Simulation summary

[HSE12] SrCaIrAuIn4 [P1], -1% biaxial strain in the (001) plane: computed band gap = 0.00 eV
[HSE06+D3(BJ)] SO3 [P-421c], at 3 GPa: computed band gap = 7.69 eV
[HSE06] monoclinic PbTi4SiN2 [No. 10]: computed band gap = 0.00 eV
[PBEsol] monoclinic Ba2GeSe4 [No. 11], +1% biaxial strain in the (100) plane: computed band gap = 1.31 eV
[WC] orthorhombic ordered Sn0.25Si0.25Ge0.5 [No. 38]: computed band gap = 0.00 eV
[HSE06] monoclinic BaCF [No. 12]: computed band gap = 4.65 eV
[GW (G0W0 from LDA)] wurtzite zinc sulphide [No. 186], +3% biaxial strain in the (11-20) plane: computed band gap = 3.04 eV; vs lab value: unstrained ZnS (2H, P63mc): band gap = 3.91 eV (2 K, gap at Gamma)
[PBEsol+DMFT] tetragonal LiAu6V [No. 123]: computed band gap = 0.00 eV